Calculated properties

Q: What does Boltzmann equation in r²SCAN+U give for CuZn2V2O8 in P-1 (remark: without scattering by spins)?
A: The maximum-to-minimum directional phonon thermal conductivity ratio at 300 K from r²SCAN+U is 1.94, the lowest directional κ_L at 300 K (r²SCAN+U) is 3.88 W m-1 K-1 and the directionally averaged κ_L at 300 K (BTE, r2SCAN+U) is 5.78 W m-1 K-1.